DFT results

[r2SCAN] SiN1.333 glass, Ni_Si defect, site-to-site average (remark: the same calculation in HSE06 failed its lab check in oxides; a learned potential made the glass): (0/-1) defect level above the top of the valence band = 0.30 eV, (-1/-2) defect level above the top of the valence band = 1.39 eV, (-2/-3) defect level above the top of the valence band = 2.95 eV
[r²SCAN with HSE06 band edges] rhombohedral Cd2HgO3 (R-3m, No. 166), Hg_i defect, assuming phase equilibrium with the bulk decomposition products (remark: further charges may be stable): E_form (EF at midgap) = 1.92 eV
[r2SCAN] monoclinic Ir2La8RhRu (P2/m, No. 10), 193Ir Mössbauer spectrum: quadrupolar splitting for Ir = 2.04 mm/s, zz component of the Ir electric-field-gradient tensor in its principal axis system = 12.2 ×10²¹ V/m², electric field gradient asymmetry η at the iridium nucleus = 0.72
[r²SCAN with HSE06 band edges] rhombohedral In6O12W (R-3, No. 148), In_W defect, at the chemical potential limit most favorable to the defect (remark: further charges may be stable): E_form (EF at midgap) = 3.89 eV
[r2SCAN] tetragonal AuBa8Pd5 (I-4, No. 82), 197Au Mössbauer spectrum: quadrupolar splitting for Au = -1.32 mm/s, zz component of the Au electric-field-gradient tensor in its principal axis system = -12.5 ×10²¹ V/m², electric field gradient asymmetry η at the gold nucleus = 0.00
[r²SCAN with spin–orbit coupling] tetragonal Co2MgNb2 (P4/mbm, No. 127): magneto-crystalline anisotropy energy E_MCA = 0.17 meV per magnetic atom
[r²SCAN with HSE06 band edges] cubic trihafnium tetranitride (I-43d, No. 220), Ta_Hf defect, assuming phase equilibrium with the bulk decomposition products (remark: further charges may be stable): E_form (EF at midgap) = 0.54 eV
[HSE06] trigonal Ba3IrO9RuZn (P-3m1, No. 164): theoretical electronic band gap = 1.34 eV
[r²SCAN+rVV10 with HSE06 band edges] trigonal CF2Sc2 (P-3m1, No. 164), P_C defect, at the chemical potential limit most favorable to the defect (remark: further charges may be stable): E_form at the VBM (q = +1) = 0.13 eV
[r2SCAN] Zn(OH)F (Pnma), at 300 K: heat-carrier mean free path (median) = 13 nm
[r2SCAN] orthorhombic Cu3InY4 (Pmm2, No. 25): μ_In = -0.01 Bohr magnetons
[r2SCAN] PtIn3 (Cmcm): zz component of the Pt electric-field-gradient tensor in its principal axis system = -7.92 ×10²¹ V/m², electric field gradient asymmetry η at the platinum nucleus = 0.76